Simulation summary

Compound  Space group  System  Theory  Remark  Result
cubic CoSi  P2_13  boron interstitial defect (B_i), B incorporated from B2H6 with loss of H2, at its preferred site coordinated to 3 Si and 4 Co  RPBE on rescaled r2SCAN geometries  not checked against measurements  solution energy (without zero-point energy) 2.78 eV; solution energy (with zero-point energy from r2SCAN) 2.48 eV
tetragonal Ti2N  P4_2/mnm  substitutional sodium impurity at the titanium site (Na_Ti), chemical-potential range limited by precipitation of the pure elements or by vacancies forming spontaneously, without other compounds as competing phases  PBEsol on r2SCAN geometries  not checked against measurements  solution energy (Ti-rich, Na from bulk Na) 3.98 eV; solution energy (N-rich, Na from bulk Na) 1.77 eV
Ta2AlC  P63/mmc  In on Al's site  r2SCAN  not checked against measurements  solution energy (against bulk In and bulk Al) 0.72 eV
an extra Ag atom in amorphous SiO2 with one OH group to six Si  -  charge -1, Fermi level at mid-gap, mean over cells' lowest sites  PBEsol on r2SCAN geometries  not checked against measurements; the glass is a bond-switching model  solution energy (against bulk Ag) 3.61 eV; solution energy (against a free Ag atom) 0.53 eV
trigonal Ta2C  P-3m1  nitrogen trapped by the carbon vacancy, N coordination: 6 Ta, incl. E_f(V_C) vs. elemental C, N source: NH3, H2 released  r2SCAN+rVV10 on rescaled r2SCAN geometries  not checked against measurements  solution energy (without zero-point energy) 0.07 eV; solution energy (with zero-point energy from r2SCAN) -0.35 eV
Ti2AlC  P63/mmc  interstitial Ar, most stable site, Ar next to 2 Ti and 3 Al, host Al displaced off the lattice sites, Ar taken from Ar gas  r2SCAN+rVV10 on rescaled r2SCAN geometries  not checked against measurements  solution energy (without zero-point energy) 5.66 eV; solution energy (with zero-point energy from r2SCAN) 5.71 eV
tetragonal Ti2CN  I4_1/amd  boron trapped by the titanium vacancy, B next to 1 N and 2 C, including the vacancy's formation, B taken from α-rhombohedral B, removed Ti referred to the pure element  r2SCAN+rVV10 on rescaled r2SCAN geometries  not checked against measurements  solution energy (without zero-point energy) 5.12 eV
Pd2Si  P-62m  Ir on Si's site, the lowest of the inequivalent sites  r2SCAN  not checked against measurements  solution energy (against bulk Ir and bulk Si) 2.94 eV
single interstitial Co atom in a-Sc2O3  -  q = -1, midgap Fermi level, mean over the most stable site in each supercell  PBEsol on r2SCAN geometries  not checked against measurements; a learned potential made the glass  solution energy (against bulk Co) 3.35 eV; solution energy (against a free Co atom) -2.47 eV
hexagonal Ti3SiC2  P6_3/mmc  substitutional gallium impurity at the silicon site (Ga_Si)  optB86b-vdW on r2SCAN geometries  not checked against measurements  solution energy (against bulk Ga and bulk Si) 0.08 eV
an extra Ga atom in amorphous WSi2  -  relaxed from the largest voids, mean over sites  r2SCAN  not checked against measurements; a learned potential made the glass  solution energy (against bulk Ga) 0.59 eV
ZrN  Fm-3m  Cr on Zr's site  r2SCAN  not checked against measurements  solution energy (against bulk Cr and bulk Zr) 3.00 eV